| Compound | System | Theory | Remark | Shortest bond length Pt-Pt [Å] | Longest bond length Pt-Pt [Å] | Bond length Pt-I (to the adsorbate) [Å] |
|---|---|---|---|---|---|---|
| clean Pt(111) | surface Pt atom (bonded to 9 Pt, and to I of the adsorbate; level with the adsorbate-free surface's top heavy atom; one of 6 alike) beside reacted SiH2I2 (split into SiH (on Pt), H (on Pt) and 2 × I (on Pt)), surface concentration Γ = 0.94 nm⁻² | r²SCAN+rVV10 | other products may be lower | 2.68 | 2.93 | 2.70 |